Calculated properties

Formula	Case	Functional	Remark	Result
SiCl3OC(CH3)(CHC(CH3)(O))(ads) → SiCl2OC(CH3)(CHC(CH3)(O))(ads) + Cl(ads) on NiSi(111) (Ni/Si-terminated)	-	optB88-vdW//rev-vdW-DF2	the same calculation in rev-vdW-DF2 missed its lab check; the saddle is mainly another motion than the bond's breaking	ETS relative to the gas-phase reactant -1.28 eV
amorphous InGaZnO4 with 6.9 OH groups/nm²	surface Ga atom (bonded to 4 O; 1.6 Å below the adsorbate-free surface's top heavy atom) beside the adsorbed product of the step O-ZnEt* + H2O → O-Zn(OH)* + C2H6 (earlier: ZnEt2 binds at O-H and loses Et as C2H6), areal coverage of 0.86 per square nanometer	r2SCAN+rVV10	one small patch, and a learned potential made the glass; the surface is metastable, as it has a lower form; the product may have lower forms	minimum bond distance r_min(Ga–O) 1.81 Å; longest Ga–O bond 1.89 Å
Si	point defect Rh(Si), total magnetic moment 1 μB for q = 0 and 0 μB for q = -1	DD-r2SCAN	-	generalized coordinate change ΔQ, charge states 0/-1 2.28 amu^½ Å; largest single-atom relaxation between charge states 0 and -1 0.14 Å
2H-phase MoSe2 (P63/mmc) with 4.17% Nb-for-Mo substitution (dopant concentration 6.7×10²⁰ cm⁻³)	bulk layered material, ordered neutral dopants, lattice constants fixed at pristine r2SCAN+rVV10 values, SOC neglected	HSE06 on r2SCAN+rVV10 geometries	not checked against measurements; the sampled k-points may miss some valleys	Fermi level position below the valence band maximum of the undoped host at the same hole concentration with a jellium background 0.320 eV